First-principles data

monoclinic ordered Ta0.5Nb0.5RhSn [Pm]; r2SCAN; bandgap pressure coefficient αP: 1.6 meV/GPa; computed band gap volume deformation potential: -0.28 eV; computed hydrostatic deformation potential of the lowest direct gap (dE/d ln V): -0.28 eV; K: 175 GPa
rhombohedral TlBe2(BO3)F2 [R32]; r2SCAN; bandgap pressure coefficient αP: -98.3 meV/GPa; computed band gap volume deformation potential: 3.67 eV; K: 37.3 GPa
orthorhombic SrMgZn2F8 [Cmmm]; r2SCAN; bandgap pressure coefficient αP: 23.2 meV/GPa; computed band gap volume deformation potential: -2.17 eV; computed hydrostatic deformation potential of the lowest direct gap (dE/d ln V): -3.71 eV; K: 93.3 GPa
orthorhombic SrMn2S4 [Fdd2]; r2SCAN; bandgap pressure coefficient αP: -0.4 meV/GPa; computed band gap volume deformation potential: 0.02 eV; computed hydrostatic deformation potential of the lowest direct gap (dE/d ln V): -0.23 eV; logarithmic derivative of the magnetic moment with respect to volume: 0.28; K: 49.6 GPa
orthorhombic NaBa3Nd3Si6O20 [Ama2]; r2SCAN (remark: 4f levels left out); bandgap pressure coefficient αP: 47.5 meV/GPa; computed band gap volume deformation potential: -4.37 eV; computed hydrostatic deformation potential of the lowest direct gap (dE/d ln V): -4.17 eV; K: 92.0 GPa
C11H16O3 [C2221]; r2SCAN+rVV10; bandgap pressure coefficient αP: -116 meV/GPa; computed band gap volume deformation potential: 1.64 eV; computed hydrostatic deformation potential of the lowest direct gap (dE/d ln V): 1.69 eV; K: 14.1 GPa
trigonal MgFeTeO6 [P312]; r2SCAN+U; bandgap pressure coefficient αP: -7.6 meV/GPa; computed band gap volume deformation potential: 0.87 eV; computed hydrostatic deformation potential of the lowest direct gap (dE/d ln V): 0.33 eV; logarithmic derivative of the magnetic moment with respect to volume: 0.21; K: 115 GPa
monoclinic NaH2PO4 (sodium phosphate monobasic) [P2_1/c]; r2SCAN; bandgap pressure coefficient αP: 108 meV/GPa; computed band gap volume deformation potential: -3.58 eV; computed hydrostatic deformation potential of the lowest direct gap (dE/d ln V): -4.05 eV; K: 33.2 GPa
chloromenite (Cu9O2(SeO3)4Cl6); r2SCAN; bandgap pressure coefficient αP: 46.2 meV/GPa; computed band gap volume deformation potential: -1.46 eV; computed hydrostatic deformation potential of the lowest direct gap (dE/d ln V): -0.80 eV; logarithmic derivative of the magnetic moment with respect to volume: -0.02; K: 31.5 GPa
orthorhombic Sn2Se3 (tin sesquiselenide) [Pnma]; r2SCAN+rVV10; bandgap pressure coefficient αP: -234 meV/GPa; computed band gap volume deformation potential: 4.39 eV; K: 18.8 GPa
orthorhombic SrZr4N6 [Cmcm]; r2SCAN; bandgap pressure coefficient αP: -13.7 meV/GPa; computed band gap volume deformation potential: 2.51 eV; computed hydrostatic deformation potential of the lowest direct gap (dE/d ln V): 2.51 eV; K: 184 GPa
orthorhombic PrSiP3 [Pna2_1]; r2SCAN (remark: 4f levels left out); bandgap pressure coefficient αP: -45.7 meV/GPa; computed band gap volume deformation potential: 3.02 eV; computed hydrostatic deformation potential of the lowest direct gap (dE/d ln V): 0.46 eV; K: 66.2 GPa
monoclinic C40H26K2O8 [C2/c]; r2SCAN+rVV10; bandgap pressure coefficient αP: -15.5 meV/GPa; computed band gap volume deformation potential: 0.27 eV; computed hydrostatic deformation potential of the lowest direct gap (dE/d ln V): 0.29 eV; K: 17.7 GPa
rhombohedral SnP2S6 [R3]; r2SCAN+rVV10; bandgap pressure coefficient αP: 36.1 meV/GPa; computed band gap volume deformation potential: -0.76 eV; computed hydrostatic deformation potential of the lowest direct gap (dE/d ln V): 0.24 eV; K: 21.1 GPa
SrCuAlSe3 [P21/m]; r2SCAN; bandgap pressure coefficient αP: 11.0 meV/GPa; computed band gap volume deformation potential: -0.59 eV; K: 53.7 GPa
Zn2Mn3O8 [P63mc]; r2SCAN+U; bandgap pressure coefficient αP: 6.9 meV/GPa; computed band gap volume deformation potential: -1.12 eV; computed hydrostatic deformation potential of the lowest direct gap (dE/d ln V): -1.73 eV; logarithmic derivative of the magnetic moment with respect to volume: 0.41; K: 163 GPa
orthorhombic SrGaH5 [Pnma]; r2SCAN; bandgap pressure coefficient αP: 52.1 meV/GPa; computed band gap volume deformation potential: -1.39 eV; computed hydrostatic deformation potential of the lowest direct gap (dE/d ln V): -1.86 eV; K: 26.7 GPa
tetragonal Ba2Ca2Bi2Se [I4/mmm]; r2SCAN+rVV10; bandgap pressure coefficient αP: -48.9 meV/GPa; computed band gap volume deformation potential: 1.68 eV; computed hydrostatic deformation potential of the lowest direct gap (dE/d ln V): 1.66 eV; K: 34.3 GPa
triclinic C12H16Cl4N2O6Pd [P-1]; r2SCAN+rVV10; bandgap pressure coefficient αP: 35.8 meV/GPa; computed band gap volume deformation potential: -0.54 eV; computed hydrostatic deformation potential of the lowest direct gap (dE/d ln V): -0.64 eV; K: 15.2 GPa
Rb2LiNbS4 [P-1]; r2SCAN+rVV10; bandgap pressure coefficient αP: -65.3 meV/GPa; computed band gap volume deformation potential: 1.35 eV; computed hydrostatic deformation potential of the lowest direct gap (dE/d ln V): 1.29 eV; K: 20.6 GPa
Y6RuO12 [R-3]; r2SCAN; bandgap pressure coefficient αP: -5.4 meV/GPa; computed band gap volume deformation potential: 0.82 eV; computed hydrostatic deformation potential of the lowest direct gap (dE/d ln V): 0.71 eV; logarithmic derivative of the magnetic moment with respect to volume: -0.02; K: 153 GPa
monoclinic BaCuSi2P3 [P2_1/m]; r2SCAN; bandgap pressure coefficient αP: -105 meV/GPa; computed band gap volume deformation potential: 4.17 eV; computed hydrostatic deformation potential of the lowest direct gap (dE/d ln V): 3.70 eV; K: 39.5 GPa
triclinic Sr2Cu(SeO3)3 [P-1]; r2SCAN; bandgap pressure coefficient αP: 2.9 meV/GPa; computed band gap volume deformation potential: -0.14 eV; computed hydrostatic deformation potential of the lowest direct gap (dE/d ln V): -0.16 eV; logarithmic derivative of the magnetic moment with respect to volume: 0.01; K: 47.7 GPa
cubic FeC4PH12Br4 [F-43m]; r2SCAN+rVV10; bandgap pressure coefficient αP: -118 meV/GPa; computed band gap volume deformation potential: 1.01 eV; computed hydrostatic deformation potential of the lowest direct gap (dE/d ln V): 0.92 eV; logarithmic derivative of the magnetic moment with respect to volume: 0.05; K: 8.6 GPa